Computed values

compound, system, functional, remark, result
the reaction MoO(OH)Br2* → MoOBr2* + OH* on Mo/Si-terminated tetragonal MoSi2(110), -, harmonic transition-state theory on RPBE//rev-vdW-DF2, -, "200 °C forward rate constant, log10(k/s⁻¹) 3.2; 300 °C forward rate constant, log10(k/s⁻¹) 4.8; 400 °C forward rate constant, log10(k/s⁻¹) 5.9; log10 k_b (s⁻¹ per site, unit coverages) at 300 °C 7.2"
surface reaction SiHI2_ad → SiI2_ad + H_ad on Si-terminated Mo3Si(110) in the presence of 4.4 coadsorbed Cl per nm², 1.35 nm² cell, harmonic transition-state theory on RPBE//rev-vdW-DF2, "the layer rearranges into a higher form than its reference, and a lower one may exist", "200 °C forward rate constant, log10(k/s⁻¹) 11.0; 300 °C forward rate constant, log10(k/s⁻¹) 11.4; 400 °C forward rate constant, log10(k/s⁻¹) 11.7"
step NH3* → NH2* + H* on DMPD-precovered Ru(10-15) (1.2 DMPD/nm²), "1.69 nm² cell, dmpd: 2,4-dimethylpentadienyl", harmonic transition-state theory on r²SCAN+rVV10//rev-vdW-DF2, the same calculation in rev-vdW-DF2 missed its lab check on clean surfaces' barriers, "200 °C forward rate constant, log10(k/s⁻¹) 4.6; 300 °C forward rate constant, log10(k/s⁻¹) 6.0; 400 °C forward rate constant, log10(k/s⁻¹) 6.9; log10 k_b (s⁻¹ per site, unit coverages) at 300 °C 0.6"
splitting of (CH3)3CNH2* into CH3C(CH3)CH3* + NH2* on the mixed hafnium/nitrogen-terminated HfN(100) surface, -, harmonic transition-state theory on rev-vdW-DF2, this method missed its lab check on barriers, "200 °C forward rate constant, log10(k/s⁻¹) 1.0; 300 °C forward rate constant, log10(k/s⁻¹) 3.2; 400 °C forward rate constant, log10(k/s⁻¹) 4.7; log10 k_b (s⁻¹ per site, unit coverages) at 300 °C -4.5; log10 of the probability of reaction per surface impingement from the gas at 300 °C -3.2"
surface reaction CCCH2CH2C(O)O* + O* ⟶ CCCH2CHC(O)O* + OH* on the Ir(100) slab, -, harmonic transition-state theory on r²SCAN+rVV10//rev-vdW-DF2, "the same calculation in rev-vdW-DF2 missed its lab check on barriers; the barrier may be too low, as DFT didn't follow the whole path", "log10 of the forward rate constant in site⁻¹ s⁻¹ at 200 °C and unit coverages 0.4; log10 of the forward rate constant in site⁻¹ s⁻¹ at 300 °C and unit coverages 2.5; log10 of the forward rate constant in site⁻¹ s⁻¹ at 400 °C and unit coverages 3.9; log10 k_b (s⁻¹ per site, unit coverages) at 300 °C 1.6"
the reaction Al(iPr-amd)Cl2* → Al(iPr-amd)Cl* + Cl* on Al/Cu-terminated η2-CuAl(001) (axes b < c < a), "iPr-amd: N,N'-diisopropylacetamidinate", harmonic transition-state theory on r²SCAN+rVV10//rev-vdW-DF2, the same calculation in rev-vdW-DF2 missed its lab check on barriers, "200 °C forward rate constant, log10(k/s⁻¹) 12.2; 300 °C forward rate constant, log10(k/s⁻¹) 12.3; 400 °C forward rate constant, log10(k/s⁻¹) 12.3; log10 k_b (s⁻¹ per site, unit coverages) at 300 °C 9.3; log10 of the probability of reaction per surface impingement from the gas at 300 °C 0.0"
reaction Al(C2H5)3* → Al(C2H5)2* + C2H5* on Al-terminated RuAl(100) precovered with 2.5 Me-amd per nm², "1.61 nm² cell, Me-amd: N,N'-dimethylacetamidinate", harmonic transition-state theory on RPBE//rev-vdW-DF2, "the layer rearranges into a higher form than its reference, and a lower one may exist; may be too fast, as any rise to the separated fragments isn't counted; the reactant is unbound in this method, so this means little", "200 °C forward rate constant, log10(k/s⁻¹) 3.4; 300 °C forward rate constant, log10(k/s⁻¹) 5.1; 400 °C forward rate constant, log10(k/s⁻¹) 6.3"
reaction Ta((CH3)3CN)(N(CH3)2)(NH2)* → Ta((CH3)3CN)(HN(CH3)2)(NH)* on N-terminated ε-TaN(10-11), -, harmonic transition-state theory on optB88-vdW//rev-vdW-DF2, the same calculation in rev-vdW-DF2 missed its lab check on barriers, "200 °C forward rate constant, log10(k/s⁻¹) -2.4; 300 °C forward rate constant, log10(k/s⁻¹) 0.3; 400 °C forward rate constant, log10(k/s⁻¹) 2.1; base-10 logarithm of the reverse reaction rate constant in s⁻¹ at 300 °C 1.4"
reaction CoCp(CO)2* → Co(CO)2* + (Cp)* on Co/Si-terminated CoSi(100) precovered with 6.4 Cl per nm², 1.56 nm² cell, harmonic transition-state theory on r²SCAN+rVV10//rev-vdW-DF2, "the same calculation in rev-vdW-DF2 missed its lab check on clean surfaces' barriers; the surface itself rearranges; the energy of spin polarization is rev-vdW-DF2's; the layer rearranges into a higher form than its reference, and a lower one may exist; DFT didn't follow the whole path; the slab's lower magnetic state isn't used; may be too fast, as any rise to the separated fragments isn't counted", "200 °C forward rate constant, log10(k/s⁻¹) -6.3; 300 °C forward rate constant, log10(k/s⁻¹) -2.9; 400 °C forward rate constant, log10(k/s⁻¹) -0.5"
NH3(a) → NH2(a) + H(a) on the Rh(100) facet, -, harmonic transition-state theory on optB88-vdW//rev-vdW-DF2, the same calculation in rev-vdW-DF2 missed its lab check on barriers, "200 °C forward rate constant, log10(k/s⁻¹) 2.4; 300 °C forward rate constant, log10(k/s⁻¹) 4.1; 400 °C forward rate constant, log10(k/s⁻¹) 5.2; log10 k_b (s⁻¹ per site, unit coverages) at 300 °C 2.9; log10 of the probability of reaction per surface impingement from the gas at 300 °C -1.4"
reaction Ti(CH3CH(CH3)O)* + H* → Ti* + CH3CH(CH3)OH* on Si/Ti-terminated Ti5Si3(0001), -, harmonic transition-state theory on r²SCAN+rVV10//rev-vdW-DF2, "the same calculation in rev-vdW-DF2 missed its lab check on barriers; run without spin, with rev-vdW-DF2's change with spin added; the program warned about an electronic state; the saddle is only one stage's, and another may be higher; DFT didn't follow the whole path", "log10 of the forward rate constant in site⁻¹ s⁻¹ at 200 °C and unit coverages -15.5; log10 of the forward rate constant in site⁻¹ s⁻¹ at 300 °C and unit coverages -10.2; log10 of the forward rate constant in site⁻¹ s⁻¹ at 400 °C and unit coverages -6.5; log10 k_b (s⁻¹ per site, unit coverages) at 300 °C 13.1"
ScBr3* → ScBr2* + Br* on Al-precovered Al/Sc-terminated Al3Sc(111) (16.4 Al/nm²), 1.16 nm² cell, harmonic transition-state theory on optB88-vdW//rev-vdW-DF2, "the same calculation in rev-vdW-DF2 missed its lab check on clean surfaces' barriers; the surface itself rearranges; the barrier may be too high, as the path starts above the reactants' lowest state; may be too fast, as any rise to the separated fragments isn't counted", "200 °C forward rate constant, log10(k/s⁻¹) 0.6; 300 °C forward rate constant, log10(k/s⁻¹) 2.7; 400 °C forward rate constant, log10(k/s⁻¹) 4.2"
reaction Cu(P(CH3)3)(Cp)* → Cu(cyclo[CCHCHCHCH])(P(CH3)3)* + H* on Al-terminated θ-CuAl2(001) precovered with 21.9 Cu per nm², 1.83 nm² cell, harmonic transition-state theory on optB88-vdW//rev-vdW-DF2, "the same calculation in rev-vdW-DF2 missed its lab check on clean surfaces' barriers; an adsorbate's ring lies on the surface, and has nearly left its metal; it may split as it lands; the layer has a lower arrangement that the search missed; the surface itself rearranges; the layer is metastable; may be too fast, as any rise to the separated fragments isn't counted", "200 °C forward rate constant, log10(k/s⁻¹) -0.9; 300 °C forward rate constant, log10(k/s⁻¹) 1.5; 400 °C forward rate constant, log10(k/s⁻¹) 3.2"
reaction Ni(acac)2* → Ni(CH3C(O)CC(CH3)O)(acac)* + H* on Al/Ni-terminated NiAl(110) precovered with 1.8 CH3CH(CH2)CH3 per nm², "1.64 nm² cell, acac: acetylacetonate", harmonic transition-state theory on optB88-vdW//rev-vdW-DF2, "the same calculation in rev-vdW-DF2 missed its lab check on clean surfaces' barriers; may be too fast, as any rise to the separated fragments isn't counted", "200 °C forward rate constant, log10(k/s⁻¹) -9.5; 300 °C forward rate constant, log10(k/s⁻¹) -5.9; 400 °C forward rate constant, log10(k/s⁻¹) -3.4"
reaction Co(tmeda)Cl2* + Si* → Co(tmeda)Cl* + SiCl* on Co/Si-terminated CoSi2(110), tmeda: tetramethylethylenediamine, harmonic transition-state theory on optB88-vdW//rev-vdW-DF2, the same calculation in rev-vdW-DF2 missed its lab check on barriers, "log10 of the forward rate constant in site⁻¹ s⁻¹ at 200 °C and unit coverages 7.8; log10 of the forward rate constant in site⁻¹ s⁻¹ at 300 °C and unit coverages 8.7; log10 of the forward rate constant in site⁻¹ s⁻¹ at 400 °C and unit coverages 9.4; log10 k_b (s⁻¹ per site, unit coverages) at 300 °C 0.5"
the reaction CH3CH2OH* → CH2CH2OH* + H* on Mo(110) precovered with 2.7 CH2CHCH2 per nm², 1.12 nm² cell, harmonic transition-state theory on RPBE//rev-vdW-DF2, "the reactant is unbound in this method, so this means little", "200 °C forward rate constant, log10(k/s⁻¹) 3.7; 300 °C forward rate constant, log10(k/s⁻¹) 5.2; 400 °C forward rate constant, log10(k/s⁻¹) 6.3"